## GeBrI, sheet, two layers, parallel, I over Ge
LDA results
remark: doubtful
ionization energy: 6.68 eV

## BiSbSe2Te, 2D slab, two layers, parallel, Se over Te
r²SCAN+D3(BJ) results
ionization energy: 5.62 eV

## WSe2, 2D slab, two layers, turned 180°, Se over Se
r²SCAN+rVV10 results
ionization energy: 5.32 eV

## BiSbSe3, sheet, two layers, parallel, Se over a deeper Se
HSE06 results
remark: doubtful
ionization energy: 5.72 eV

## Bi2SeTe2, 2D slab, two layers, turned 180°, Te over Se
PBE results
remark: doubtful
ionization energy: 5.77 eV

## WTe2, 2D slab, two layers, parallel, Te over Te
LDA results
ionization energy: 4.22 eV

## WSTe, 2D slab, two layers, parallel, S over Te
LDA results
remark: doubtful
ionization energy: 3.38 eV

## GaTe, 2D slab, two layers, turned 180°, Te over a hollow
PBE+D3(BJ) results
ionization energy: 4.81 eV

## ZrS2, 2D slab, two layers, parallel, S over a deeper S
PBE results
ionization energy: 6.35 eV

## HgGeSe2, 2D slab, two layers, turned 180°, Se over Se
r²SCAN results
remark: doubtful
ionization energy: 5.76 eV

## VPO3, 2D slab, two layers, parallel, O over a deeper O
PBE+D3(BJ) results
remark: doubtful: the cells may be in different spin or electronic states, so their differences needn't come from the stated change
ionization energy: 4.42 eV

## ordered In0.5Ga0.5Se, 2D slab, two layers, turned 180°, Se over Se
PBEsol+D3(BJ) results
remark: doubtful
ionization energy: 5.68 eV

## CdCl2, 2D slab, two layers, parallel, Cl over Cd
rev-vdW-DF2 results
ionization energy: 8.12 eV

## GeSSe, 2D slab, two layers, turned 180°, Se over S
HSE03 results
remark: doubtful: the step to a band edge, which was taken from another method's bands, may not hold here
ionization energy: 6.20 eV

## ordered InSe0.5S0.5, 2D slab, two layers, parallel, S over a hollow
r²SCAN+D3(BJ) results
remark: doubtful
ionization energy: 5.97 eV

## SnS2, 2D slab, two layers, parallel, S over S
LDA results
ionization energy: 6.87 eV

## Bi2Se3, 2D slab, two layers, turned 180°, Se over Bi
PBE+D3 results
ionization energy: 5.68 eV

## MoS2, sheet, two layers, turned 180°, S over S
MS2 results
ionization energy: 5.88 eV

## NiSO, sheet
rev-vdW-DF2 results
remark: doubtful
ionization energy: 5.73 eV

## GaS, 2D slab, two layers, parallel, S over Ga
PBE+D3 results
ionization energy: 6.00 eV

## Sb2Te3, 2D slab, two layers, turned 180°, Te over Te
r²SCAN results
ionization energy: 4.85 eV

## SiSSe, 2D slab, two layers, turned 180°, Se over Si
r²SCAN+D3(BJ) results
remark: doubtful
ionization energy: 6.27 eV

## Sb2SSeTe, 2D slab, two layers, parallel, Te over S
HSE03 results
remark: doubtful: the step to a band edge, which was taken from another method's bands, may not hold here
ionization energy: 5.94 eV

## InGaS2, sheet, two layers, turned 180°, S over In
BLYP+D3 results
remark: doubtful
ionization energy: 5.98 eV

## ordered GaTe0.5Se0.5, 2D slab, two layers, turned 180°, Te over Ga
r²SCAN+rVV10 results
remark: doubtful
ionization energy: 5.75 eV

## GaSe, 2D slab, two layers, turned 180°, Se over Ga
LAK results
ionization energy: 5.78 eV

## GeC, 2D slab
revTPSS results
ionization energy: 4.86 eV

## Bi2S3, 2D slab
HSE06@PBE results
ionization energy: 6.79 eV

## HfSe2, 2D slab
optB86b-vdW results
ionization energy: 6.48 eV

## SnBiSbTe4, 2D slab, two layers, parallel, Te over a deeper Te
PBEsol results
remark: doubtful
ionization energy: 4.82 eV

## WSeTe, 2D slab, two layers, parallel, Se over a hollow
optB86b-vdW results
remark: doubtful
ionization energy: 4.12 eV

## InTe, 2D slab, two layers, turned 180°, Te over a hollow
optB86b-vdW results
ionization energy: 5.12 eV